Simulation summary

With r2SCAN meta-GGA, we obtain for MnCu3Al4 (P4/mmm) (remark: metallic, and in good metals electrons carry most of the heat) a K/μ of 2.50, a longitudinal speed of sound of 5.95 km s⁻¹, a transverse wave speed cT of 3.04 km s⁻¹, an average acoustic velocity of 3.41 km s⁻¹, a characteristic Debye temperature Θ of 430 K and an amorphous limit of the lattice thermal conductivity of 1.2 W/(m·K).
Calculations on LaTaS4 (I41/amd) with r²SCAN+rVV10 yield a K/μ of 3.56, a longitudinal speed of sound of 4.18 km s⁻¹, a transverse wave speed cT of 1.89 km s⁻¹, an average acoustic velocity of 2.13 km s⁻¹, a characteristic Debye temperature Θ of 209 K and an amorphous limit of the lattice thermal conductivity of 0.48 W/(m·K).
With r2SCAN meta-GGA, we obtain for the Y-Rh-Cu-Ga compound Y4Rh2CuGa (P4/mmm, no. 123) (remark: metallic, and in good metals electrons carry most of the heat) a K/μ of 2.81, a longitudinal speed of sound of 4.45 km s⁻¹, a transverse wave speed cT of 2.19 km s⁻¹, an average acoustic velocity of 2.46 km s⁻¹, a characteristic Debye temperature Θ of 266 K and an amorphous limit of the lattice thermal conductivity of 0.65 W/(m·K).
With r2SCAN meta-GGA, we obtain for KCuNpS3 (Cmcm) a K/μ of 1.77, a longitudinal speed of sound of 3.55 km s⁻¹, a transverse wave speed cT of 2.01 km s⁻¹, an average acoustic velocity of 2.24 km s⁻¹, a characteristic Debye temperature Θ of 232 K and an amorphous limit of the lattice thermal conductivity of 0.51 W/(m·K).
Calculations on zirconium indium aluminum nitride (Zr4InAlN2) (P-6m2, no. 187) with r2SCAN meta-GGA (remark: metallic, and in good metals electrons carry most of the heat) yield a K/μ of 1.55, a longitudinal speed of sound of 6.46 km s⁻¹, a transverse wave speed cT of 3.80 km s⁻¹, an average acoustic velocity of 4.21 km s⁻¹, a characteristic Debye temperature Θ of 488 K and an amorphous limit of the lattice thermal conductivity of 1.2 W/(m·K).
With r2SCAN meta-GGA, we obtain for Hf4AlC2Sb (P-6m2, no. 187) (remark: metallic, and in good metals electrons carry most of the heat) a K/μ of 1.62, a longitudinal speed of sound of 4.95 km s⁻¹, a transverse wave speed cT of 2.88 km s⁻¹, an average acoustic velocity of 3.19 km s⁻¹, a characteristic Debye temperature Θ of 370 K and an amorphous limit of the lattice thermal conductivity of 0.90 W/(m·K).
With r²SCAN+U, we obtain for zirconium titanium molybdenum oxide (ZrTiMoO6) (Pc, no. 7) a K/μ of 2.23, a longitudinal speed of sound of 8.26 km s⁻¹, a transverse wave speed cT of 4.38 km s⁻¹, an average acoustic velocity of 4.89 km s⁻¹, a characteristic Debye temperature Θ of 642 K and an amorphous limit of the lattice thermal conductivity of 1.8 W/(m·K).
With r2SCAN meta-GGA, we obtain for palladium indium oxide (Pd2InO4) (I41/a, no. 88) (remark: metallic, and in good metals electrons carry most of the heat) a K/μ of 2.38, a longitudinal speed of sound of 5.61 km s⁻¹, a transverse wave speed cT of 2.91 km s⁻¹, an average acoustic velocity of 3.25 km s⁻¹, a characteristic Debye temperature Θ of 431 K and an amorphous limit of the lattice thermal conductivity of 1.3 W/(m·K).
Calculations on the Fe-Co-Ga compound FeCo4Ga3 (R-3m, no. 166) with r2SCAN meta-GGA (remark: metallic, and in good metals electrons carry most of the heat) yield a K/μ of 2.32, a longitudinal speed of sound of 5.58 km s⁻¹, a transverse wave speed cT of 2.92 km s⁻¹, an average acoustic velocity of 3.27 km s⁻¹, a characteristic Debye temperature Θ of 429 K and an amorphous limit of the lattice thermal conductivity of 1.2 W/(m·K).
Calculations on LaZrNbN3 (P21/m) with r2SCAN meta-GGA (remark: metallic, and in good metals electrons carry most of the heat) yield a K/μ of 1.85, a longitudinal speed of sound of 7.04 km s⁻¹, a transverse wave speed cT of 3.94 km s⁻¹, an average acoustic velocity of 4.39 km s⁻¹, a characteristic Debye temperature Θ of 550 K and an amorphous limit of the lattice thermal conductivity of 1.5 W/(m·K).
With r2SCAN meta-GGA, we obtain for chromium iron boride (CrFeB3) (Cmcm, no. 63) (remark: metallic, and in good metals electrons carry most of the heat) a K/μ of 1.25, a longitudinal speed of sound of 9.22 km s⁻¹, a transverse wave speed cT of 5.73 km s⁻¹, an average acoustic velocity of 6.32 km s⁻¹, a characteristic Debye temperature Θ of 947 K and an amorphous limit of the lattice thermal conductivity of 2.9 W/(m·K).
Calculations on Y8Sn3BiTe4 (R-3m) with r²SCAN+rVV10 (remark: metallic, and in good metals electrons carry most of the heat) yield a K/μ of 1.61, a longitudinal speed of sound of 4.19 km s⁻¹, a transverse wave speed cT of 2.44 km s⁻¹, an average acoustic velocity of 2.71 km s⁻¹, a characteristic Debye temperature Θ of 260 K and an amorphous limit of the lattice thermal conductivity of 0.52 W/(m·K).
Calculations on La4NS3 (Cmmm, no. 65) with r2SCAN meta-GGA (remark: metallic, and in good metals electrons carry most of the heat) yield a K/μ of 1.83, a longitudinal speed of sound of 5.18 km s⁻¹, a transverse wave speed cT of 2.91 km s⁻¹, an average acoustic velocity of 3.24 km s⁻¹, a characteristic Debye temperature Θ of 336 K and an amorphous limit of the lattice thermal conductivity of 0.74 W/(m·K).
Calculations on cesium gold selenide (Cs2Au2Se3) (C2/c, no. 15) with r²SCAN+rVV10 yield a K/μ of 2.80, a longitudinal speed of sound of 1.97 km s⁻¹, a transverse wave speed cT of 0.97 km s⁻¹, an average acoustic velocity of 1.09 km s⁻¹, a characteristic Debye temperature Θ of 101 K and an amorphous limit of the lattice thermal conductivity of 0.21 W/(m·K).
With r2SCAN meta-GGA, we obtain for copper vanadium selenide (CuV4Se8) (F-43m, no. 216) (remark: metallic, and in good metals electrons carry most of the heat) a K/μ of 3.04, a longitudinal speed of sound of 4.09 km s⁻¹, a transverse wave speed cT of 1.96 km s⁻¹, an average acoustic velocity of 2.20 km s⁻¹, a characteristic Debye temperature Θ of 240 K and an amorphous limit of the lattice thermal conductivity of 0.60 W/(m·K).
With r2SCAN meta-GGA, we obtain for the Sr-Ca compound Sr5Ca (Cmmm, no. 65) (remark: metallic, and in good metals electrons carry most of the heat) a K/μ of 2.35, a longitudinal speed of sound of 2.83 km s⁻¹, a transverse wave speed cT of 1.47 km s⁻¹, an average acoustic velocity of 1.65 km s⁻¹, a characteristic Debye temperature Θ of 130 K and an amorphous limit of the lattice thermal conductivity of 0.22 W/(m·K).
Calculations on La5SbTe4 (I4/mmm) with r²SCAN+rVV10 (remark: metallic, and in good metals electrons carry most of the heat) yield a K/μ of 2.17, a longitudinal speed of sound of 3.87 km s⁻¹, a transverse wave speed cT of 2.07 km s⁻¹, an average acoustic velocity of 2.31 km s⁻¹, a characteristic Debye temperature Θ of 212 K and an amorphous limit of the lattice thermal conductivity of 0.42 W/(m·K).
With r2SCAN meta-GGA, we obtain for the La-Ir compound La5Ir3 (P4/ncc, no. 130) (remark: metallic, and in good metals electrons carry most of the heat) a K/μ of 4.56, a longitudinal speed of sound of 2.88 km s⁻¹, a transverse wave speed cT of 1.19 km s⁻¹, an average acoustic velocity of 1.34 km s⁻¹, a characteristic Debye temperature Θ of 133 K and an amorphous limit of the lattice thermal conductivity of 0.32 W/(m·K).
Calculations on scandium titanium oxide (Sc2Ti4O9) (Cc, no. 9) with r²SCAN+U yield a K/μ of 2.50, a longitudinal speed of sound of 8.35 km s⁻¹, a transverse wave speed cT of 4.27 km s⁻¹, an average acoustic velocity of 4.78 km s⁻¹, a characteristic Debye temperature Θ of 637 K and an amorphous limit of the lattice thermal conductivity of 1.9 W/(m·K).
Calculations on uranium oxide (U3O8) (Ama2, no. 40) with r²SCAN+U yield a K/μ of 3.03, a longitudinal speed of sound of 5.18 km s⁻¹, a transverse wave speed cT of 2.48 km s⁻¹, an average acoustic velocity of 2.79 km s⁻¹, a characteristic Debye temperature Θ of 335 K and an amorphous limit of the lattice thermal conductivity of 0.92 W/(m·K).
With r2SCAN meta-GGA, we obtain for magnesium rhodium antimonide (Mg6RhSb2) (P-62m, no. 189) (remark: metallic, and in good metals electrons carry most of the heat) a K/μ of 2.63, a longitudinal speed of sound of 4.42 km s⁻¹, a transverse wave speed cT of 2.22 km s⁻¹, an average acoustic velocity of 2.49 km s⁻¹, a characteristic Debye temperature Θ of 266 K and an amorphous limit of the lattice thermal conductivity of 0.63 W/(m·K).
With r2SCAN meta-GGA, we obtain for Sr2Al3O6F (P-1, no. 2) a K/μ of 1.74, a longitudinal speed of sound of 6.40 km s⁻¹, a transverse wave speed cT of 3.65 km s⁻¹, an average acoustic velocity of 4.06 km s⁻¹, a characteristic Debye temperature Θ of 504 K and an amorphous limit of the lattice thermal conductivity of 1.3 W/(m·K).
Calculations on BaNb2O3(PO4)2 (R-3m, no. 166) with r2SCAN meta-GGA yield a K/μ of 1.63, a longitudinal speed of sound of 6.29 km s⁻¹, a transverse wave speed cT of 3.65 km s⁻¹, an average acoustic velocity of 4.05 km s⁻¹, a characteristic Debye temperature Θ of 492 K and an amorphous limit of the lattice thermal conductivity of 1.3 W/(m·K).
With r2SCAN meta-GGA, we obtain for La2Au4GeSi3 (P-4m2) (remark: metallic, and in good metals electrons carry most of the heat) a K/μ of 2.79, a longitudinal speed of sound of 4.06 km s⁻¹, a transverse wave speed cT of 2.00 km s⁻¹, an average acoustic velocity of 2.25 km s⁻¹, a characteristic Debye temperature Θ of 246 K and an amorphous limit of the lattice thermal conductivity of 0.61 W/(m·K).